We ran r²SCAN+rVV10 on an undercoordinated Si atom with one dangling bond and one bond each to Ge, O and Si in the vicinity of the interface of SiO2 with strained Si0.5Ge0.5(001) lattice-matched to Si (0.7 Å into the Si0.5Ge0.5 from interface 2, total charge 0, reaction: Si-H + H2O → Si-OH + H2) (remark: one path at one site in one model; an end point may not be fully relaxed; not checked against measurements) and found that its barrier for the forward reaction is 1.50 eV, its reverse barrier is 1.43 eV and its energy difference between final and initial states, E_f − Ei is 0.07 eV. We ran HISS on a near-interface Si dangling-bond defect backed by one Si and two O in SiO2 on Si(110) (1.4 Å into the amorphous SiO2 from interface 1, total charge 0, reaction: Si-H + NH3 → Si-NH2 + H2) (remark: one path at one site in one model; an end point may not be fully relaxed; more than one step, with one saddle converged; the path dips below its start; not checked against measurements) and found that its barrier for the forward reaction is 0.96 eV.